Computed values

Within PBEsol, the band of the umbrella of SiH3 bonded to Ge (one mode per cell) at the reacting site after the step SiH4(g) → SiH3* + H* (at neighbouring atoms of two dimers in one row (bare Ge and bare Ge)) on clean Si(001)-2×1 (2.4 nm² cell) (remark: not checked against measurements; the product may have lower forms) is found to have an infrared intensity per cell for polarization perpendicular to the surface of 130 km/mol. Within PBEsol, the band of the bend of OH bonded to Si (the 3rd highest in wavenumber of 3 such; one mode per cell) at the reacting site after the step O-H* + SiMe2(NMe2)2 → O-SiMe(NMe2)2* + CH4 on α-cristobalite SiO2(101) with 4.9 single silanols per nm² (1.6 nm² cell) (remark: not checked against measurements; the product may have lower forms; less sure, as it couples to atoms that were held; rough, from few k-points) is found to have an in-plane IR intensity per cell (x + y) of 59 km/mol. The band of the scissor of NH2 bonded to Si (2 modes per cell) at the reacting site before the step N-H* + SiMe3Cl → N-SiMe2Cl* + CH4 on β-Si3N4(0001) surface terminated with 6.0 NH2 and 6.0 NH per nm² (1.5 nm² supercell) was studied in rev-vdW-DF2 (remark: not checked against measurements), where its infrared intensity per cell for polarization perpendicular to the surface equals 56 km/mol. Within r2SCAN+rVV10, the band of the Al-O stretch of OH bonded to two Al (mixed with the motion of the slab's own bonds; 3 modes per cell) at the reacting site after the step O-H* + HfCl4 → O-HfCl3* + HCl on hydroxyl-covered (0001) face of alpha-Al2O3 with 15.3 bridged OH groups/nm² (1.4 nm² supercell) (remark: not checked against measurements; the product may have lower forms; less sure, as it couples to atoms that were held) is found to have an infrared intensity per cell for polarization perpendicular to the surface of 15 km/mol. Within rev-vdW-DF2, the band of the rock of CH3 bonded to N (the 2nd highest in wavenumber of 3 such; 3 modes per cell) at the reacting site after the step SiMe3(NMe2) → SiMe3* + NMe2* on adsorbate-free (-111) face of monoclinic-phase HfO2 (1.3 nm² supercell) (remark: not checked against measurements; the product may have lower forms) is found to have an infrared intensity per cell for polarization perpendicular to the surface of 3.4 km/mol. The band of the bend of NH bonded to N and two Ru (the lower in wavenumber of 2 such; one mode per cell) at the reacting site after the step N2H4 → NHNH2* + H* (N2H4 dissociates at a bond to H) on pristine Ru(0001) (1.0 nm² supercell) was studied in r2SCAN+rVV10 (remark: not checked against measurements; the product may have lower forms), where its infrared intensity per cell for polarization perpendicular to the surface equals 0.0 km/mol. The band of the rock of CH3 bonded to N (mixed with the antisymmetric deformation of CH3 bonded to N; the highest in wavenumber of 3 such; 3 modes per cell) at the reacting site after the step Ge-H* + Hf(NMe2)4 → Ge-Hf(NMe2)3* + HNMe2 on (2×1)-reconstructed Ge(100) surface with each dimer atom capped by a single H (1.3 nm² supercell) was studied in rev-vdW-DF2 (remark: not checked against measurements; the product may have lower forms), where its infrared intensity per cell for polarization perpendicular to the surface equals 15 km/mol.